DFT results

* Ga interstitial near the interface of noncrystalline SiO$_2$ on noncrystalline InGaZnO$_4$ (model 2), 0.5 Å into the amorphous InGaZnO4 from interface 2, bonded to 5 O at charge +3, bonded to 1 In + 3 O at charge +1: DFT-HSE06 (remark: one site in one model; one charge is only metastable; includes a wider rearrangement of the stack; the defect moves or rebonds away from this site; not converged with the cell's size; its depth differs with its charge; this method missed its lab check; includes rebonding) Franck–Condon (vertical) transition level from charge +2 to +3, above E$_v$ of a-InGaZnO$_4$ 0.22 eV, relaxation energy after the vertical transition from charge +2 to +3 3.60 eV, configuration coordinate displacement ΔQ for the +3/+2 transition 54.1 amu^½ Å
* triclinic ordered GeSe$_{0.25}$S$_{0.75}$ in P-1, substitutional yttrium on the germanium site, ordered compound, not a random alloy, Wyckoff site 2i, 3 × S at d$_{avg}$ = 2.44 Å: DFT-HSE06 (remark: a further charge may be stable; this method missed its lab check) highest stable charge state 1 e, lowest charge state that is stable 0.00 e
* a-InGaZnO (In:Ga:Zn = 5:1:3), O atom (bonded to 4 In; 3.28 Å from the defect) at an O vacancy holding one H (charge +1; as H on metal; the missing O was bonded to 2 In and 2 Zn; nearest metals Zn at 1.9 Å, Zn at 2.0 Å, In at 2.2 Å, In at 2.4 Å and Ga at 3.3 Å): DFT-r2SCAN (remark: such values missed their lab check; a learned potential made the glass) nuclear quadrupole coupling constant C_Q of ¹⁷O -2.94 MHz, η$_Q$ 0.79
* diamond-cubic germanium, carbon–phosphorus defect pair (C$_{\mathrm{Ge}}$–P$_{\mathrm{Ge}}$), spin-polarized, total moment 0 μB at charge state +1 and 1 μB at charge state 0: HISS (remark: a lower electronic state was found; the pair isn't bound at some charges; one vibration describes it poorly; from an extrapolated curve; such barriers missed their lab check, and real ones can be far lower) classical barrier for electron capture at charge state +1 (configuration-coordinate diagram) 0.04 eV, activation barrier for capture of an electron at charge +1, Marcus model 0.01 eV, hole capture barrier from Marcus theory (initial charge state 0) 0.06 eV
* near-interface O interstitial in the o-Hf$_{0.5}$Zr$_{0.5}$O$_2$(100)/a-SiO$_2$ stack, depth 1.2 Å in amorphous SiO$_2$ measured from interface 1, bonds to 1 O and 1 Si in the +2 charge state and to 1 Hf and 1 Si in the -2 state: TASK (remark: one site in one model; includes a wider rearrangement of the stack; the defect moves or rebonds away from this site; its depth differs with its charge; the same calculation in HSE06 missed its lab check) defect charge transition energy (+1/0) above the valence band edge of orthorhombic Hf$_{0.5}$Zr$_{0.5}$O$_2$ 1.60 eV
* 2D heterojunction of monolayer ZrS$_2$ and polar α-In$_2$Se$_3$-structured monolayer Al$_2$Se$_3$, 1×1 overlayer on a 1×1 polar substrate strained to fit, tetrahedral side up, substrate P↑ (toward ZrS$_2$): optB86b-vdW (remark: not checked against measurements; rough, as the gap is nearly or fully closed) ΔV (vacuum above minus vacuum below) 0.860 V
* amorphous GaZnO_x (Ga/Zn = 5/1), Zn atom (bonded to 5 O; 3.86 Å from the defect) at an O vacancy holding one H (charge +1; as H on metal; the missing O was bonded to 3 Ga; nearest metals Ga at 1.7 Å, Ga at 2.7 Å, Ga at 2.8 Å, Ga at 3.1 Å and Ga at 3.4 Å): DFT-r2SCAN (remark: not checked against measurements; a learned potential made the glass; without the cell's charged background, about 0.2 eV higher per unit of positive charge; with the core hole its sign may differ) Zn 1s binding energy shift in the initial-state approximation, relative to the Zn mean in the pristine film -0.31 eV, initial-state Zn 1s core-level binding energy shift relative to the same atom in the defect-free structure -0.18 eV
* Ge on Ga's site with added H near the interface of SiO2 on the polar faces of GaN, distance from interface 1 3.2 Å, within GaN, (0001) Ga-face in contact with SiO$_2$: HISS (remark: one site in one model; not checked against measurements) energy released on binding a free H atom, with the defect in charge state +1 both before and after 0.68 eV, energy released on binding a free H atom, with the defect in charge state 0 both before and after 0.27 eV, energy released on binding a free H atom when E$_F$ lies at the top of the GaN valence band 3.55 eV, E$_b$ vs. free H atom (E$_F$ = E$_v$ + E$_g$/2 in GaN, > 0 if bound) 1.53 eV, binding energy relative to an isolated H atom with the Fermi level at the conduction band minimum of GaN (positive = bound) 0.27 eV
* CuAu-I Ga$_{0.5}$Al$_{0.5}$As, substitutional rhodium on the aluminum site, chemically ordered alloy: r2SCAN with HSE06 band edges ZPL (h⁺ capture at q = -1) 0.97 eV, lattice relaxation energy for hole capture by the -1 charge state 0.12 eV, ⟨ħω⟩ (h⁺ capture, initial q = -1) 30 meV, lower limit of the Huang-Rhys parameter for hole capture at q = -1 3.9, classical NMP hole-capture barrier (initial charge state -1) 1.59 eV, full width at half maximum of the emission band at room temperature for hole capture at charge -1 0.19 eV
* amorphous Ga-Zn oxide (Ga:Zn = 1:2), O atom (bonded to 4 Zn; 2.81 Å from the defect) at an O vacancy (charge +2; the missing O was bonded to 2 Ga and 2 Zn; nearest metals Zn at 2.1 Å, Ga at 2.2 Å, Ga at 2.5 Å, Zn at 2.6 Å and Zn at 3.1 Å): HSE06 on r2SCAN geometries (remark: such values missed their lab check; a learned potential made the glass; includes a lasting rearrangement of the glass; the sign means little, as η is near 1) nuclear quadrupole coupling constant C_Q of ¹⁷O -0.84 MHz
* rhombohedral lanthanum aluminium oxide in R-3c, hydrogen–hydrogen defect pair (H$_{\mathrm{i}}$–H$_{\mathrm{i}}$), charge +2, Ci symmetry, local vibrational mode: the 5th highest of 5, shared by the defect's H and H: DFT-r2SCAN fraction of the mode's kinetic energy on one of the two H atoms of the defect 0.37, fraction of the mode's kinetic energy on the other of the two defect H atoms 0.35, tilt of the oscillation direction away from the c-axis for one of the two H atoms of the defect complex 56 °
* beta-Si3N4 in P63/m, Mg on Si's site next to Ti on Si's site, net spin 0 μB at charge 0 and 1 μB at charge -1, in a metastable form at charge -1: DFT-HSE06 (remark: one vibration describes it poorly; from an extrapolated curve; such values missed their lab check) Huang-Rhys parameter for charge state 0, from the relaxed geometry of charge state -1 18
* SiH3 adsorbed on Si-terminated PtSi(011) (axes b < a < c) precovered with 3.8 CH2CHCH2 per nm², surface cell area 1.58 nm²: rev-vdW-DF2 (remark: this method missed its lab check on clean surfaces) formation energy ΔE$_f$ with respect to gaseous SiH$_4$ and H$_2$ -0.51 eV, coverage-induced change in adsorption energy from the clean surface (positive if weaker) 0.39 eV
* amorphous-phase InGaZnO$_4$, O atom (bonded to 2 In and 1 Ga; 3.38 Å from the defect) at an O vacancy with one H 2.6 Å away (charge -1; as H on metal; the missing O was bonded to 1 In, 1 Ga and 1 Zn; the metals nearest to the vacant site are In at 1.5 Å, Ga at 1.6 Å, Ga at 2.6 Å, Ga at 3.5 Å and Ga at 3.6 Å): HSE06 on r2SCAN geometries (remark: such values missed their lab check; a learned potential made the glass; the structure isn't a minimum in HSE06; metals trap two of the electrons, and in HSE06 such forms are almost never as stable as charge +1) nuclear quadrupole coupling constant C_Q of ¹⁷O 5.09 MHz
* ZrSiO4 in I41/amd, Li on Zr's site: DFT-r2SCAN d$_{min}$(Li–O), q = -3 2.14 Å, distance of the Li atom from the lattice site, charge -3 0.03 Å
* hydrogen interstitial defect in a-Sn-Zn-O, Sn/Zn = 1/1, simulation cell of 155 atoms, sample ID 2, Fermi level at the conduction band bottom, energies vs. ½H$_2$: DD-PBE0 (remark: a learned potential made the glass; the activation energy is too high, to judge by measurements on In-Ga-Zn oxides) ΔE$_f$(min) + ΔE$_m$(long-range) for charge state +1 0.24 eV
* a-InGaZnO (In:Ga:Zn = 3:2:1), O atom (neighbours Ga at 1.83 Å (which has 4 O), Zn at 1.86 Å (4 O), In at 2.17 Å (6 O); 2.95 Å from the defect) at an O vacancy (charge 0; the missing O was bonded to 2 In and 1 Zn; nearest metals In at 1.6 Å, In at 2.3 Å, Ga at 2.8 Å, Zn at 2.9 Å and Ga at 3.4 Å), smeared by 1 eV, energy axis anchored to the peak position measured for ZnO: r2SCAN with half a core hole (remark: such values missed their lab check; a learned potential made the glass) rising-edge energy at 0.25 Mb in the O K-edge absorption spectrum 532.41 eV, center of mass of the O K-edge XAS spectrum between 528 and 548 eV 538.84 eV, O K-edge XAS peak position (1st of 3 peaks) 535.7 eV, O K-edge absorption peak energy (2nd of 3 peaks) 538.0 eV, O K-edge photoabsorption peak location (no. 3 of 3) 545.7 eV
* bare Al(111), reaction ZnEt* → Zn* + Et* (further dissociation; following ZnEt2 → ZnEt* + Et*; the grafted Zn is bonded to three Al of the surface), 1.10 nm² cell: r2SCAN+rVV10 (remark: not checked against measurements) reaction energy 0.40 eV, reaction energy to the product at the most stable site found -0.14 eV
* amorphous InZnO_x (In/Zn = 1/2), Zn atom (neighbours O at 1.90, 1.92 and 1.96 Å; nearest metal Zn at 2.91 Å; 2.24 Å from the defect) at an O vacancy (charge +2; the missing O was bonded to 2 In and 2 Zn; nearest metals In at 2.2 Å, Zn at 2.2 Å, In at 2.3 Å, Zn at 2.8 Å and Zn at 3.4 Å): HSE06 ΔSCF on r2SCAN geometries (remark: not checked against measurements; a learned potential made the glass; without the cell's charged background, about 0.2 eV higher per unit of positive charge) Zn 2p binding energy relative to the average for zinc in the defect-free film 0.85 eV
* alpha-Al2O3 in R-3c, interstitial N, net spin 2 μB at charge +1 and 1 μB at charge 0: DFT-HSE06 (remark: the same atoms are lower as another defect; such values missed their lab check) relaxation energy in charge state +1, from the equilibrium geometry of charge state 0 1.46 eV, Huang-Rhys parameter for charge state +1, from the relaxed geometry of charge state 0 31, effective harmonic phonon energy of the q = +1 potential energy curve in the +1/0 configuration coordinate diagram 39 meV, relaxation energy in charge state 0, from the equilibrium geometry of charge state +1 1.85 eV, Huang-Rhys parameter for charge state 0, from the relaxed geometry of charge state +1 29, effective harmonic phonon energy of the q = 0 potential energy curve in the +1/0 configuration coordinate diagram 58 meV
* a-InGaZnO (In:Ga:Zn = 4:1:1), O atom (neighbours Zn at 2.00 Å (which has 4 O), In at 2.14 Å (6 O), In at 2.18 Å (6 O), In at 2.18 Å (5 O)), pristine, quenched model 5, 1 eV broadening, energies calibrated against the measured ZnO peak: r2SCAN with half a core hole (remark: such values missed their lab check; a learned potential made the glass) rising-edge energy at 0.25 Mb in the O K-edge absorption spectrum 531.26 eV, center of mass of the O K-edge XAS spectrum between 528 and 548 eV 538.86 eV, O K-edge XAS peak position (1st of 3 peaks) 533.1 eV, O K-edge absorption peak energy (2nd of 3 peaks) 535.6 eV, O K-edge photoabsorption peak location (no. 3 of 3) 539.2 eV
* aqueous cleavage of the Hf-O bond in Hf(OH)$_3$-OY(OH)$_2$(H$_2$O) (cluster model of doped or mixed HfO$_2$) by H$_2$O$_2$ with its O-O bond intact, 3 addl. explicit H2O, 1 M etchant, alt. path (not lowest found), ligand association at the metal first: ωB97M-V/C-PCM//B3LYP-D4 (remark: this method missed its lab check; the metal has fewer neighbors than in many solids, so may react far more easily than its film; the metal may hold too few waters; ωB97M-V's barriers on metals are below measured ones; forms with a further bridge, which can be much lower, were left out) overall free-energy barrier ΔG‡ (25 °C, largest climb from the reactants or any earlier minimum) 81.1 kJ/mol
* wurtzite aluminium nitride in P6$_3$mc, magnesium–titanium defect pair (Mg$_{\mathrm{Al}}$–Ti$_{\mathrm{Al}}$), minimum-energy configuration at every charge state: HSEsol (remark: not checked against measurements) lowest principal value of the force dipole tensor at defect charge q = 0 (positive when it dilates the crystal) 5.9 eV, intermediate principal elastic dipole component, charge 0 (sign convention: positive = expansive) 11.3 eV, P$_1$ in the 0 charge state (elastic dipole principal values ordered P$_1$ ≥ P$_2$ ≥ P$_3$, positive for dilatation of the crystal) 11.3 eV
* water attack on the SiN_x model cluster Si(NH$_2$)$_2$(OH)-NHSiH$_3$ in the aqueous phase with rupture of the Si–N bond, extra explicit H2O: 4, medium: pure water, path: associative, not the lowest found: LC-ωPBE-D3(BJ)/SMD//B3LYP-D4 (remark: this method missed its lab check; ωB97M-V's Si-N barriers are far below those from measured etch rates) overall free-energy barrier ΔG‡ (25 °C, largest climb from the reactants or any earlier minimum) 50.4 kJ/mol
* cubic gallium(III) antimonide, substitutional tungsten on the gallium site, defect charge +1, spin moment 2 μ$_B$, concentration 1·10²⁰ cm⁻³, neglecting scattering by free electrons and holes: r2SCAN + T-matrix and Boltzmann transport (remark: this method missed its lab check on dopants that give free carriers; leaves out scattering by the defect's spin or reorientation) κ$_L$ (300 K, defect mass perturbation only) 21.5 W/mK
* rutile SnO2 in P42/mnm, Au on Sn's site, charge 0, spin 1/2, about C2h symmetry, nucleus: Sn with 6 O at 2.01 to 2.07 Å, 3.22 Å from the atom with the most spin, mean of 2 alike: DD-PBE0 on HSE06 geometries spin density integrated over the atom's Voronoi cell 0.001 electrons
* vitreous MgSiO$_3$, reaction Si-O + H2 → Si-H + H-O of one molecule with one Si-O bond, one scissile bond of 1.62 Å chosen for a low-energy product, 4 O around the attacked Si, 1 Si and 2 Mg around the leaving O at 91° and 170° to the scissile bond: transition-state theory on r2SCAN+rVV10 (remark: not checked against measurements; a learned potential made the glass; other bonds change too; may be several orders of magnitude too high; the search is unsure in glasses with a metal; includes the molecule's move from another atom, where it may react more easily; no tunnelling or back reaction) log10 of the rate constant in s⁻¹ from the pre-reaction complex at 25 °C -19.5
* substitutional Sb on an Si site at the coincidence interface between Pnma NiSi(010) and bilayer graphene, most compressed Si site, substitutional, solute density 1 per 1.13 nm², matching ratio 4:21 surface cells, θ = 12.6°, graphene strain of 2.4% and 1%: r2SCAN+rVV10 (remark: not checked against measurements; an idealized interface, with no sites tried inside the graphene) solute segregation energy, referenced to a substitutional site in bulk NiSi (negative values favour segregation) 0.02 eV
* SiO$_2$ with an underlying Si$_3$N$_4$ layer, Si atom (bonded to 4 N at 1.66 to 1.84 Å; 2.9 Å from the defect's centre; 4.5 Å into the amorphous Si3N4 from the other interface) at a Si dangling bond (backed by three N) with Sb in place of the Si (charge 0; 6.6 Å into the amorphous Si3N4 from the interface) in a stack: PBEsol ΔSCF on HSE06 geometries (remark: atoms' shifts narrowly missed their lab check; one small model of the interface; the frozen core made Si's shifts 12% too large in test molecules) Si 2p core-electron binding energy shift (ΔCEBE), zeroed at the interior average of the amorphous Si$_3$N$_4$ film without the defect -0.21 eV, Si 2p binding energy shift due to initial-state effects, relative to the line averaged over the interior of the amorphous Si$_3$N$_4$ before the defect is introduced -0.23 eV, ΔBE(Si 2p), final-state component, w.r.t. avg. BE inside defect-free a-Si$_3$N$_4$ 0.02 eV
* gaseous Mo(SiF3)F4: ωB97M-V//ωB97X-D3(BJ) ground-state spin multiplicity 2
* amorphous InZnO_x (In/Zn = 1/5), Zn atom (bonded to 4 O; 3.07 Å from the defect) at an O vacancy (charge 0; the missing O was bonded to 1 In and 3 Zn; nearest metals In at 2.1 Å, Zn at 2.2 Å, Zn at 2.5 Å, Zn at 2.7 Å and Zn at 3.1 Å): LAK on r2SCAN geometries (remark: such values missed their lab check; a learned potential made the glass; it may ionize in a larger cell) ⁶⁷Zn quadrupolar coupling constant C_Q 28.7 MHz
* amorphous GaZnO_x (Ga/Zn = 1/5), Zn atom (bonded to 4 O; 3.44 Å from the defect) at an O vacancy with one H 2.3 Å away (charge -1; as H on metal; the missing O was bonded to 2 Ga and 1 Zn; the metals nearest to the vacant site are Ga at 1.6 Å, Ga at 1.8 Å, Zn at 2.5 Å, Zn at 2.9 Å and Zn at 3.3 Å): DFT-r2SCAN (remark: not checked against measurements; a learned potential made the glass; metals trap two of the electrons, and in HSE06 such forms are almost never as stable as charge +1; without the cell's charged background, about 0.2 eV higher per unit of positive charge; with the core hole its sign may differ) Zn 1s binding energy shift in the initial-state approximation, relative to the Zn mean in the pristine film 0.14 eV, initial-state Zn 1s core-level binding energy shift relative to the same atom in the defect-free structure 0.11 eV